DFT results

Compound	Case	Functional	Remark	Segregation energy from a substitutional site in bulk Al3Sc (negative if bound) [eV]
Cl substituting for Al at the Σ5 (310)[001] symmetric tilt grain boundary in L1_2-Al3Sc	solute replacing Al at 1.8 Å from the GB plane, coverage of 1 atom per 1.06 nm²	DFT-r2SCAN	not checked against measurements	-1.68